Computed values

HfS2(0001)/Ga4GeO8(001) stack | r2SCAN+rVV10 with HSE06 band edges | ΔEv (HfS2 relative to Ga4GeO8) 2.51 eV | ΔEc (HfS2 relative to Ga4GeO8) 0.11 eV
Pnma Ca2Si(100) on P63/mmc WSe2(0001) | r2SCAN+rVV10 with HSE06 band edges | ΔEv (Ca2Si relative to WSe2) 1.25 eV | ΔEc (Ca2Si relative to WSe2) 0.51 eV
P42/mnm FeF2(001) on P-4m2 InGaSb2(001) [zincblende (100)] | r2SCAN+rVV10 with HSE06 band edges | ΔEv (FeF2 relative to InGaSb2) -1.56 eV | ΔEc (FeF2 relative to InGaSb2) 2.04 eV
P(010)/Na3OCl(100) stack | r2SCAN+rVV10 with HSE06 band edges | ΔEv (P relative to Na3OCl) 1.72 eV | ΔEc (P relative to Na3OCl) -1.55 eV
c-BN(110)/Gd3NbO7(010) stack | r2SCAN+rVV10 with HSE06 band edges (remark: 4f levels left out) | ΔEv (BN relative to Gd3NbO7) -0.50 eV | ΔEc (BN relative to Gd3NbO7) 1.03 eV
CsICl2(01-12)/CaTa4O11(10-12) stack | r2SCAN+rVV10 with HSE06 band edges | ΔEv (CsICl2 relative to CaTa4O11) 0.85 eV | ΔEc (CsICl2 relative to CaTa4O11) -0.90 eV
CuCl(110)/TiS2(0001) stack | r2SCAN+rVV10 with HSE06 band edges | ΔEv (CuCl relative to TiS2) -0.73 eV | ΔEc (CuCl relative to TiS2) 1.02 eV
ZnTe(100)/cubic CuI(100) stack, lattice match 2 | r2SCAN+rVV10 with HSE06 band edges (remark: not checked against measurements) | ΔEv (ZnTe relative to CuI) -0.35 eV | ΔEc (ZnTe relative to CuI) -0.87 eV
LaOF(001)/Na4OI2(001) stack | r2SCAN+rVV10 with HSE06 band edges | ΔEv (LaOF relative to Na4OI2) -1.66 eV | ΔEc (LaOF relative to Na4OI2) 1.01 eV
CaMg2N2(0001)/InGaSb2(112) [zincblende (110)] stack | r2SCAN+rVV10 with HSE06 band edges | ΔEv (CaMg2N2 relative to InGaSb2) -0.47 eV | ΔEc (CaMg2N2 relative to InGaSb2) 2.73 eV
AgAlTe2(101)/CdZnTe2(100) [zincblende (110)] stack | r2SCAN+rVV10 with HSE06 band edges | ΔEv (AgAlTe2 relative to CdZnTe2) -0.14 eV | ΔEc (AgAlTe2 relative to CdZnTe2) 0.30 eV
P21/c La2Si2O7(001) on P4/nmm LaCuOS(001) | r2SCAN+rVV10 with HSE06 band edges | ΔEv (La2Si2O7 relative to LaCuOS) -2.94 eV | ΔEc (La2Si2O7 relative to LaCuOS) 1.15 eV
TiO2(100) [P4_2/mnm]/cubic GaN(100) stack | r2SCAN+rVV10 with HSE06 band edges | ΔEv (TiO2 relative to GaN) -0.24 eV | ΔEc (TiO2 relative to GaN) 0.13 eV [experiment: the interface of GaN with TiO2: valence band offset = 0.09 eV (GaN's edge is the higher, oxidised Ti film, XPS), conduction band offset = 0.34 eV (GaN's edge is the higher, oxidised Ti film, XPS)]
Ibam SiSe2(010) on F-43m ZnTe(110) | r2SCAN+rVV10 with HSE06 band edges | ΔEv (SiSe2 relative to ZnTe) -0.94 eV | ΔEc (SiSe2 relative to ZnTe) -0.32 eV
MoSe2(0001)/CeO2(111) stack | r2SCAN+rVV10 with HSE06 band edges | ΔEv (MoSe2 relative to CeO2) 1.79 eV | ΔEc (MoSe2 relative to CeO2) -0.28 eV
C2/m MgV2O6(001) on I-42d CuInSe2(110) | r2SCAN+rVV10 with HSE06 band edges | ΔEv (MgV2O6 relative to CuInSe2) -2.49 eV | ΔEc (MgV2O6 relative to CuInSe2) 0.75 eV
MgAl2Se4(0001)/MnF2(100) stack | r2SCAN+rVV10 with HSE06 band edges | ΔEv (MgAl2Se4 relative to MnF2) 1.86 eV | ΔEc (MgAl2Se4 relative to MnF2) -1.00 eV
P-4m2 CdZnTe2(001) [zincblende (100)] on Fm-3m Li2Se(110) | r2SCAN+rVV10 with HSE06 band edges | ΔEv (CdZnTe2 relative to Li2Se) 1.38 eV | ΔEc (CdZnTe2 relative to Li2Se) -0.76 eV
LiCl(100)/GeS(100) stack | r2SCAN+rVV10 with HSE06 band edges | ΔEv (LiCl relative to GeS) -2.61 eV | ΔEc (LiCl relative to GeS) 3.60 eV
SrS(100)/AgGaS2(101) stack | r2SCAN+rVV10 with HSE06 band edges | ΔEv (SrS relative to AgGaS2) -0.28 eV | ΔEc (SrS relative to AgGaS2) 0.87 eV
AlSb(110)/HfS2(0001) stack | r2SCAN+rVV10 with HSE06 band edges | ΔEv (AlSb relative to HfS2) 1.47 eV | ΔEc (AlSb relative to HfS2) 1.18 eV
PbTe(111)/CdTe(111)B stack, lattice match 3 | r2SCAN+rVV10 with HSE06 band edges (remark: this method missed its lab check) | ΔEv (PbTe relative to CdTe) 0.12 eV | ΔEc (PbTe relative to CdTe) -0.79 eV [experiment: the interface of PbTe with CdTe: valence band offset = 0.135 eV (in size, (111) face, PbTe on CdTe(111)B, photoemission), conduction band offset = 1.145 eV (in size, (111) face, PbTe on CdTe(111)B, photoemission)]
GaAs(110)/AlGaAs2(100) [zincblende (110)] stack | r2SCAN+rVV10 with HSE06 band edges (remark: not checked against measurements) | ΔEv (GaAs relative to AlGaAs2) 0.30 eV | ΔEc (GaAs relative to AlGaAs2) -0.14 eV [experiment: the interface of GaAs with Ga0.5Al0.5As: valence band offset = 210 meV (GaAs's edge is the higher, deduced from modulation-doped p-channel heterojunction)]
Pnma YF3(010) on F-43m AlSb(110) | r2SCAN+rVV10 with HSE06 band edges | ΔEv (YF3 relative to AlSb) -7.15 eV | ΔEc (YF3 relative to AlSb) 1.61 eV